Calculated properties

tetragonal CaPd2Si2 [I4/mmm, No. 139] by DFT (PBE) -> density of states within about 0.2 eV of the Fermi energy 0.529 states/eV per atom
tetragonal TiAlN2 [P4/nmm, No. 129] by TPSS -> density of states within about 0.2 eV of the Fermi energy 0.196 states/eV per atom
4H-gold [P63/mmc, No. 194] by DFT (PBEsol) -> density of states within about 0.2 eV of the Fermi energy 0.295 states/eV per atom, average Fermi velocity 12.88 10⁵ m/s, shear modulus (VRH average) 26.57 GPa, Hill Young's modulus EH 75.87 GPa, C11 223.0 GPa, C12 167.3 GPa [measured: Au (Fm-3m): shear modulus = 27 GPa (approximate value); Au (fcc, Fm-3m): Young's modulus = 80 GPa (298 K)]
rhombohedral Ba2N (dibarium nitride) [R-3m, No. 166] by DFT (r2SCAN) -> density of states within about 0.2 eV of the Fermi energy 0.565 states/eV per atom, average Fermi velocity 2.989 10⁵ m/s, polarization-averaged intraband plasma energy 2.210 eV, Drude plasma frequency for light polarized in the basal plane 2.627 eV, Drude ħω_p (c-axis component) 0.921 eV, directionally averaged resistivity–mean free path product 32.70 10⁻¹⁶ Ω m²
α-ditantalum carbide by DFT (PBEsol) -> density of states within about 0.2 eV of the Fermi energy 0.236 states/eV per atom, average Fermi velocity 4.212 10⁵ m/s, polarization-averaged intraband plasma energy 3.554 eV, Drude plasma frequency for light polarized in the basal plane 3.476 eV, Drude ħω_p (c-axis component) 3.705 eV, directionally averaged resistivity–mean free path product 23.28 10⁻¹⁶ Ω m²
tetragonal TaIr2Al [P4/mmm, No. 123] by AM05 -> density of states within about 0.2 eV of the Fermi energy 0.417 states/eV per atom, average Fermi velocity 7.125 10⁵ m/s
cubic rhenium(VI) oxide [Pm-3m, No. 221] by SCAN (remark: doubtful) -> density of states within about 0.2 eV of the Fermi energy 0.214 states/eV per atom
RuMo [R-3m], on the lattice of RuNi by DFT (PBE) -> density of states within about 0.2 eV of the Fermi energy 0.854 states/eV per atom, average Fermi velocity 6.920 10⁵ m/s, polarization-averaged intraband plasma energy 10.74 eV, Drude plasma frequency for light polarized in the basal plane 11.39 eV, Drude ħω_p (c-axis component) 9.315 eV, directionally averaged resistivity–mean free path product 3.724 10⁻¹⁶ Ω m²
rock-salt hafnium monocarbide [Fm-3m, No. 225] by DFT (PBEsol) -> density of states within about 0.2 eV of the Fermi energy 0.145 states/eV per atom, polarization-averaged intraband plasma energy 3.555 eV, directionally averaged resistivity–mean free path product 27.04 10⁻¹⁶ Ω m²
tetragonal YNi2P2 [I4/mmm, No. 139] by AM05 -> density of states within about 0.2 eV of the Fermi energy 0.295 states/eV per atom
rhombohedral RuIr [R-3m, No. 166] by DFT (PBEsol) -> density of states within about 0.2 eV of the Fermi energy 0.887 states/eV per atom, average Fermi velocity 7.055 10⁵ m/s
cubic Li2PdGa [F-43m, No. 216] by DFT (PBEsol) -> density of states within about 0.2 eV of the Fermi energy 0.358 states/eV per atom, average Fermi velocity 8.657 10⁵ m/s, shear modulus (VRH average) 31.61 GPa, Hill Young's modulus EH 83.36 GPa, C11 93.42 GPa, C12 68.14 GPa
AlVC2 [R-3m] by DFT (PBE) -> density of states within about 0.2 eV of the Fermi energy 0.261 states/eV per atom, average Fermi velocity 5.125 10⁵ m/s
trigonal AuAg2Sb [P-3m1, No. 164] by DFT (r2SCAN) -> density of states within about 0.2 eV of the Fermi energy 0.313 states/eV per atom, average Fermi velocity 10.26 10⁵ m/s
EuGe2-type calcium disilicide by DFT (PBEsol) -> density of states within about 0.2 eV of the Fermi energy 0.199 states/eV per atom, average Fermi velocity 6.473 10⁵ m/s, polarization-averaged intraband plasma energy 3.373 eV, Drude plasma frequency for light polarized in the basal plane 3.667 eV, Drude ħω_p (c-axis component) 2.693 eV, directionally averaged resistivity–mean free path product 30.50 10⁻¹⁶ Ω m²
tetragonal Ti2TaAl5 [P4/mmm, No. 123] by RPBE -> density of states within about 0.2 eV of the Fermi energy 0.529 states/eV per atom
MoCu [P4/mmm], on the lattice of AuCu by r²SCAN+SOC -> density of states within about 0.2 eV of the Fermi energy 0.631 states/eV per atom, average Fermi velocity 5.581 10⁵ m/s
tetragonal NbZrTi2N4 [P4/mmm, No. 123] by DFT (PBE) -> density of states within about 0.2 eV of the Fermi energy 0.408 states/eV per atom
monoclinic TaSb2 (tantalum diantimonide) [C2/m, No. 12], on the lattice of TaAs2 by DFT (PBEsol) -> density of states within about 0.2 eV of the Fermi energy 0.141 states/eV per atom
tetragonal Na2Zn [I4/mcm, No. 140], on the lattice of Na2Au by PBEsol+D3(BJ) -> density of states within about 0.2 eV of the Fermi energy 0.370 states/eV per atom
ZrTa2C3 [P-3m1] by DFT (PBE) -> density of states within about 0.2 eV of the Fermi energy 0.289 states/eV per atom
orthorhombic LaNiC2 (lanthanum nickel dicarbide) [Amm2, No. 38] by optB88-vdW -> density of states within about 0.2 eV of the Fermi energy 0.513 states/eV per atom, average Fermi velocity 2.934 10⁵ m/s
tetragonal WGeV [I4mm, No. 107] by DFT (PBEsol) -> density of states within about 0.2 eV of the Fermi energy 0.909 states/eV per atom, average Fermi velocity 3.357 10⁵ m/s, shear modulus (VRH average) 88.73 GPa, Hill Young's modulus EH 235.1 GPa, C11 323.0 GPa, C12 167.5 GPa
cubic MgAgBi [F-43m, No. 216] by DFT (LDA) -> density of states within about 0.2 eV of the Fermi energy 0.207 states/eV per atom, average Fermi velocity 8.518 10⁵ m/s
B2 WMo [Pm-3m] by MS2 -> density of states within about 0.2 eV of the Fermi energy 0.493 states/eV per atom, average Fermi velocity 6.461 10⁵ m/s
hexagonal titanium diboride, at 5 GPa by MS2 -> density of states within about 0.2 eV of the Fermi energy 0.126 states/eV per atom
rhombohedral InAlP2 [R-3m, No. 166] by AM05 -> density of states within about 0.2 eV of the Fermi energy 0.467 states/eV per atom, average Fermi velocity 5.809 10⁵ m/s
tetragonal RuNiAl2 [P4/mmm, No. 123] by DFT (LDA) -> density of states within about 0.2 eV of the Fermi energy 0.354 states/eV per atom, average Fermi velocity 5.316 10⁵ m/s
hexagonal KSnP [P63/mmc, No. 194], on the lattice of KZnP by DFT (r2SCAN) -> density of states within about 0.2 eV of the Fermi energy 0.560 states/eV per atom
SrSi [Cmcm] by DFT (LDA) -> density of states within about 0.2 eV of the Fermi energy 0.387 states/eV per atom
ZrTaAl2 [P4/mmm] by DFT (LDA) -> density of states within about 0.2 eV of the Fermi energy 0.542 states/eV per atom
rock-salt scandium mononitride, +2% uniaxial strain along [001], other dimensions held by DFT (PBEsol) -> density of states within about 0.2 eV of the Fermi energy 0.028 states/eV per atom, elastic strain energy 5.458 meV/atom, uniaxial tensile stress (negative in compression) 7.540 GPa